First-principles data

## CuAu-ordered GaAlAs2, Ge_As, 1 in 16
DFT (LDA) results
remark: doubtful
substitution energy: 1.44 eV

## SnGe4C [P3m1], In substituting for Sn, 1 in 4
DFT (PBE) results
remark: doubtful: it includes the strain energy of another functional's geometry
substitution energy: -0.07 eV

## Bi1 La2 [I4/mmm], Ta_La (5-fold site), 1 in 20
DFT (PBE) results
substitution energy: 3.98 eV

## NaLiAl2O4 [Pc], Mg substituting for Li, 1 in 4
rSCAN results
remark: doubtful: it includes the strain energy of another functional's geometry
substitution energy: 1.83 eV

## anatase TiO2 [I41/amd], N substituting for O, under +2.4% of biaxial strain in the (001) plane, 1 in 20
DFT (PBE) results
substitution energy: 4.95 eV

## monoclinic KO3Cl, F_Cl, 1 in 8
DFT (r2SCAN) results
substitution energy: 3.55 eV

## Ge3 Si5 Sn6 [P1], Al_Sn (site 5 of 6), 1 in 12
DFT (r2SCAN) results
substitution energy: 0.01 eV

## Ni1 Si2 Ti1 [P4/mmm], substitutional vanadium on the Ti site, 1 in 8
DFT (PBEsol) results
substitution energy: 0.67 eV

## Mo1 O6 W1 [P4cc], Ta_Mo, 1 in 4
DFT (PBE) results
substitution energy: -1.32 eV

## Fe3C [Pnma], Co substituting for Fe (13-fold site), 1 in 24
PET-OMat-S (machine-learned potential) results
substitution energy: 0.02 eV

## Co1 S1 Sb1 [P213], Cl_S, 1 in 8
PET-OMat-S (machine-learned potential) results
substitution energy: 0.62 eV

## InGaN2 [P3m1], Zn substituting for Ga, 1 in 9
MACE-MPA-0 (machine-learned potential) results
substitution energy: 1.12 eV

## Nb1 O5 Ta1 [Pm], Mo_Nb, 1 in 4
TPSS results
remark: doubtful: it includes the strain energy of another functional's geometry
substitution energy: 2.48 eV

## Ge2 Hf1 N4 [Cc], O_N (site 4 of 4), 1 in 16
revPBE results
remark: doubtful: it includes the strain energy of another functional's geometry
substitution energy: -1.40 eV

## t-HfO2, N_O, 1 in 16
DFT (r2SCAN) results
substitution energy: 5.70 eV

## Ge3 N8 Si3 [Cc], Bi_Ge (site 3 of 3), 1 in 6
DFT (PBE) results
substitution energy: 4.55 eV